Simulation summary

DFT-HSE06 run on HfZrO₄ (No. 7), substitutional silicon impurity at the hafnium site next to a substitutional tungsten impurity at the hafnium site, polar orthorhombic phase, Hf and Zr in alternate (001) planes, charge -1, spin 3/2, about C1 symmetry, nucleus: W with 6 O at 2.06 to 2.18 Å, part of the defect and with the most spin finished: net spin on the atom (in its Voronoi cell) = 2.202 electrons, net s spin on the atom (in its PAW sphere) = 0.132 electrons, net p spin on the atom (in its PAW sphere) = 0.006 electrons, net d spin on the atom (in its PAW sphere) = 2.024 electrons, net f spin on the atom (in its PAW sphere) = 0.002 electrons
RPBE run on In at the coincidence interface of Cu(111) with N-terminated wurtzite AlN(000-1), one solute atom per 0.72 nm², matched at 13:9 surface cells, rotated by 13.9°, AlN strained by -2.2% and -2.2% (remark: not checked against measurements; an idealized interface, with no sites tried inside the AlN; the cell's two interfaces act on each other across the thin layer) finished: segregation energy from a substitutional site in bulk Cu (negative if bound) (most stable site) = -0.92 eV
DFT-HSE06 run on sinoite (Si₂N₂O), substitutional chromium impurity at the silicon site, total magnetization (μB): 2 for q = 0, 3 for q = -1 (remark: such energies were too low in their lab check) finished: vertical emission energy if radiative (electron capture at charge 0) = 2.15 eV, vertical photoionization energy (electron release from charge -1) = 4.45 eV, vertical emission energy if radiative (hole capture at charge -1) = 2.15 eV, vertical photoionization energy (hole release from charge 0) = 4.45 eV
harmonic transition-state theory on rev-vdW-DF2 run on the reaction SiH2I2* → SiH2I* + I* on Co/Si-terminated CoSi(100) precovered with 4.3 PF3 per nm², 1.17 nm² cell (remark: this method missed its lab check on clean surfaces' barriers; only an estimate, as no saddle converged) finished: log10 of the forward rate constant in s⁻¹ (200 °C) = -1.5, log10 of the forward rate constant in s⁻¹ (300 °C) = 0.8, log10 of the forward rate constant in s⁻¹ (400 °C) = 2.4, log10 of the backward rate constant in s⁻¹ (300 °C, per site at unit coverages) = -5.1, log10 of the reaction probability per collision from the gas (300 °C, if the layer doesn't block it) = -8.7
DFT-r2SCAN run on polar orthorhombic HfO₂ (No. 29), substitutional silicon impurity at the hafnium site, total magnetization (μB): 1 for q = +1, 0 for q = 0 (remark: from an extrapolated curve; such barriers missed their lab check, and real ones can be far lower) finished: Marcus capture barrier (electron capture at charge +1) = 1.99 eV, classical capture barrier from the configuration-coordinate curves (hole capture at charge 0) = 0.20 eV, Marcus capture barrier (hole capture at charge 0) = 0.21 eV
r2SCAN-D4//ωB97X-D3(BJ) run on gaseous Ti(GeH3)(NMe2)3, name: tris(dimethylamido)(germyl)titanium (remark: not checked against measurements) finished: vertical ionization energy = 7.58 eV, adiabatic ionization energy = 7.06 eV, vertical electron affinity = -0.06 eV, adiabatic electron affinity = 0.64 eV, anion vertical detachment energy = 1.16 eV
HISS run on substitutional Zn on an Hf site near the amorphous HfO₂/amorphous In₃GaZn₂O₈ interface, distance to interface 2 = 0.9 Å, in a-HfO₂, O coordination number 8 (remark: one site in one model; includes a wider rearrangement of the stack; involves a charge at which the stack's own anions bond to each other; the same calculation in HSE06 missed its lab check) finished: transition level above valence band of amorphous In3GaZn2O8 (0/-2) = 2.13 eV
RPBE on r2SCAN+rVV10 geometries run on short-circuited V/o-HfO₂/V heterostructure (polar Pca2_1 phase, all layers (111)-oriented), abrupt single-domain model, 6 cation planes across the film, bcc V lattice-matched to the film by strain, cubic fluorite as the polarization reference (remark: the same calculation in r2SCAN+rVV10 missed its lab check; an electrode reconstructed; includes any change in the interface's bonding) finished: change in the electron barrier on polarization switching (pointing away from the electrode minus toward it) = -0.16 eV
transition-state theory on r2SCAN+rVV10 run on hydroxylated α-Al2O3(0001), with 15.3 bridging OH per nm², reaction O-H* + TiBr4 → O-TiBr3* + HBr (first ligand exchange), 1.37 nm² cell (remark: this method missed its lab check on barriers) finished: log10 of the rate of crossing the barrier in s⁻¹ (from the gas at 1 Torr, per free site, 300 °C) = 2.2, log10 of the rate of crossing the barrier in s⁻¹ (from the gas at 1 Torr, per free site, 400 °C) = 2.0, log10 of the rate constant of crossing the barrier in s⁻¹ (from the adsorbed state, 100 °C) = 2.3, log10 of the rate constant of crossing the barrier in s⁻¹ (from the adsorbed state, 200 °C) = 4.7, log10 of the rate constant of crossing the barrier in s⁻¹ (from the adsorbed state, 300 °C) = 6.2, log10 of the rate constant of crossing the barrier in s⁻¹ (from the adsorbed state, 400 °C) = 7.3
r2SCAN with HSE06 band edges + a polaron self-interaction correction run on YAG (Y₃Al₅O₁₂), substitutional cadmium impurity at the yttrium site (remark: such peaks were too low in GaN; this method missed its lab check on levels) finished: emission peak if radiative (electron capture at charge 0) = 3.77 eV
r2SCAN+rVV10 with HSE06 band edges run on GaAlSb₂ (No. 115), substitutional manganese impurity at the aluminum site, chemically ordered alloy (remark: a further charge may be stable; this method missed its lab check) finished: highest stable charge = 0.00 e, lowest stable charge = -1 e
DFT (LDA) run on wz-AlN:Mg,Zr with 8.33% Mg and 8.33% Zr as percentages of all cation sites, (0001)-oriented film at +3% epitaxial strain, biaxial, one Al₄₀Mg₄Zr₄N₄₈ special quasirandom structure, uniform switching through the hexagonal layered (h-BN-type) phase (remark: not checked against measurements) finished: switching barrier = 104.0 meV per formula unit, energy of the reversed state relative to the start, with the dopants left in place = -0.9 meV per formula unit, spontaneous polarization (half the charge switched along c) = 105.2 μC/cm²
binary-encounter-Bethe (BEB) theory on G0W0 levels//ωB97X-D3(BJ) run on gaseous GaMe2(acac), name: (acetylacetonato)dimethylgallium (remark: not checked against measurements) finished: total electron-impact ionization cross section at 10 eV = 0.205 Å², total electron-impact ionization cross section at 12 eV = 1.00 Å², total electron-impact ionization cross section at 15 eV = 3.18 Å², total electron-impact ionization cross section at 20 eV = 8.56 Å², total electron-impact ionization cross section at 30 eV = 16.5 Å², total electron-impact ionization cross section at 50 eV = 23.3 Å²
PBEsol on rescaled r2SCAN geometries run on W (Pm-3n), interstitial He, another low site, He next to 4 W, 1.79 Å from the nearest ideal W site (remark: not checked against measurements) finished: relative energy (above r2SCAN's most stable site, which has He next to 4 W; without zero-point energy) = 0.10 eV
DFT-r2SCAN run on substitutional nitrogen impurity (N_O) in an amorphous oxide of Ga and Zn in the atomic ratio 2:1, O site originally coordinated by two Ga (1.82, 1.95 Å) and one Zn (1.98 Å), Fermi level at the CBM, referenced to ½N₂ and ½O₂ (remark: a learned potential made the glass; not checked against measurements, and a related check on crystals missed; a single hole may be bound too weakly; one site in one model) finished: formation energy (charge 0) = 4.24 eV
r2SCAN on r2SCAN+rVV10 geometries run on hydrogenated amorphous Si network (H₁₂Si₁₀₈) in which 10% of the atoms are H, reaction Si-Si + H2S → Si-SH + H-Si of one molecule with one Si-Si bond, one bond chosen as typical (2.29 Å), attacked Si coordinated by 1 H and 3 Si, leaving Si by 4 Si, angles to the bond 103°, 113°, 123° (remark: not checked against measurements; a learned potential made the glass; some cells of the glass have a lower form) finished: energy of the molecule beside the bond before it reacts (relative to the free gas and the empty glass) = 0.62 eV
r2SCAN+rVV10 run on (101)-oriented alpha-cristobalite SiO₂ with a silanol number of 4.9 OH/nm2 (all single silanols), reaction O-Al(acac)2* + H2O + H2O → O-Al(OH)(acac)* + Hacac + H2O (co-reactant's ligand exchange; following O-H* + Al(acac)3 → O-Al(acac)2* + Hacac; the grafted Al is bonded to one O of the surface), 1.63 nm² supercell (remark: this method missed its lab check on barriers; no saddle was found) finished: activation barrier (from the adsorbed state) = 2.01 eV, overall barrier (largest rise from any state to a later one, desorption included) = 2.01 eV
LAK on r2SCAN geometries run on amorphous mixed oxide of indium, gallium and zinc in the atomic proportions 4:1:1, O atom (bonded to 2 In and 1 Ga; 3.18 Å from the defect) at interstitial H (charge -1; as H on metal; nearest metals In at 1.8 Å, In at 3.1 Å, In at 3.4 Å, In at 3.5 Å and In at 3.5 Å) (remark: such values missed their lab check; a learned potential made the glass; usually not the lowest form at this charge; the sign means little, as η is near 1) finished: quadrupole coupling C_Q of ¹⁷O = -2.26 MHz
harmonic transition-state theory on optB88-vdW//rev-vdW-DF2 run on reaction (Cp)* → cyclo[CCHCHCHCH]* + H* on Si-terminated PtSi(011) (axes b < a < c) precovered with 15.8 Si per nm², surface cell area 1.58 nm² (remark: the same calculation in rev-vdW-DF2 missed its lab check on clean surfaces' barriers; the surface itself rearranges; the layer rearranges into a higher form than its reference, and a lower one may exist; an adsorbed state may be short-lived; the search may have missed a lower arrangement of the layer) finished: log10 of the forward rate constant in s⁻¹ (200 °C) = 1.4, log10 of the forward rate constant in s⁻¹ (300 °C) = 3.8, log10 of the forward rate constant in s⁻¹ (400 °C) = 5.6
r2SCAN+rVV10 run on shorted capacitor of wurtzite Al₀.₆₇Sc₀.₃₃N (0001) between a platinum (111) bottom electrode and a tungsten (110) top electrode, 8 cation planes thick, ordered alloy with zigzag chains of the rarer cation, fcc Pt and bcc W strained to fit the film, abrupt single-domain model, polarized toward the top interface, planes counted from the interface that the polarization points away from (remark: not checked against measurements; an electrode reconstructed) finished: mean cation Bader charge in cation plane 1 = 2.22 e, mean cation Bader charge in cation plane 2 = 2.22 e, mean cation Bader charge in cation plane 3 = 2.22 e, mean cation Bader charge in cation plane 4 = 2.22 e, mean cation Bader charge in cation plane 5 = 2.23 e, mean cation Bader charge in cation plane 6 = 2.22 e
optB88-vdW//rev-vdW-DF2 run on step CH₂CH* → CH₂* + CH* on the (001) surface of η2-CuAl (b < c < a) with Al/Cu termination (remark: the same calculation in rev-vdW-DF2 missed its lab check) finished: activation barrier from the adsorbed reactant = 1.80 eV
HSE06-D3(BJ)//r2SCAN+rVV10 run on ScF3(100) at its fivefold site, ligand transfer F* + Ga(CH3)3 → CH3* + GaF(CH3)2, which hands CH3 to a top Sc atom (originally bonded to 5 F), 1.62 nm² cell (remark: r2SCAN+rVV10 missed its lab check on barriers; a lower path may exist) finished: activation barrier (from the adsorbed state) = 1.23 eV, transition-state energy (relative to the separated reactants) = -0.05 eV, reverse barrier (from the adsorbed products) = 0.21 eV, overall barrier (largest rise from any state to a later one, desorption included) = 2.80 eV
B2GP-PLYP-D3(BJ)//ωB97X-D3(BJ) run on gas-phase ion-pair formation e⁻ + MnCp(CO)(PH3) → MnCp(PH3)⁻ (as loosely held pieces) + CO⁺ + e⁻ (remark: not checked against measurements; a ground state's spin is unsure; spin-contaminated) finished: thermochemical threshold energy at 0 K = 14.21 eV
PBEsol ΔSCF on r2SCAN+rVV10 geometries run on Si(111), with one Cl on each top Si atom, F atom (bonded to Si of the surface; F-surface Si 1.60 Å) of reacted ClF3 (split into Cl (on Si), 2 × F (on Si) and Cl2FSi (with Cl2Si from the slab, with no bond to the surface)), coverage 0.87 per nm² (remark: other products may be lower) finished: core-level F 1s binding energy (from the vacuum level of the adsorbate-free surface, calibrated to one measured line) = 690.79 eV